According to LAK on r2SCAN geometries, an In atom (bonded to 6 O; 3.91 Å from the defect) at an O vacancy holding one H (charge +1; as H on metal; the missing O was bonded to 2 In and 1 Ga; nearest metals Ga at 1.9 Å, In at 2.1 Å, In at 2.5 Å, Ga at 3.5 Å and In at 3.5 Å) in amorphous InGaZnO4 (cooled at 270 K/ps) (remark: such values missed their lab check, which had only other elements; a learned potential made the glass) has a ¹¹⁵In quadrupole coupling C_Q (eQV_zz/h) of 251 MHz.